compound	symmetry	system	method	remark	result
Si$_{2}$ZrGeO$_{8}$	I$\bar{4}$2m	-	DFT-PBEsol	-	theoretical smallest direct gap 3.450 eV
AlScAgLiSe$_{4}$	Ama2	-	DFT-r2SCAN	-	electron effective mass 0.34 mₑ
AlIn$_{4}$P$_{2}$Sb$_{3}$	Imm2	-	DFT-HSE06	-	theoretical smallest direct gap 0.636 eV
KNCO	R3m	-	DD-RSH-CAM	-	theoretical band gap 9.0 eV
Al$_{2}$NiMn	P4/mmm	-	DFT-PBEsol	-	N(E) within ~0.2 eV of E$_{F}$ 0.434 states/eV per atom; avg. Fermi velocity v$_{F}$ 4.545 10⁵ m/s; degree of spin polarisation around E$_{F}$ -30.65 %; max. atomic spin moment m$_{s}$ 2.114 Bohr magnetons
Au$_{3}$Ag$_{2}$MgCa	C2	-	DFT-r2SCAN	doubtful	N(E) within ~0.2 eV of E$_{F}$ 0.322 states/eV per atom
LiCuHgSiS4	I-4	-	DFT-r2SCAN	doubtful: two programs disagree under PBEsol	harmonic average of the effective mass of holes over crystal directions 3.533 mₑ
Ni$_{6}$Ti$_{7}$	R$\bar{3}$m	biaxially strained by +1.5% in the (0001) plane	MEAM (force field)	-	V/N 14 A^3/atom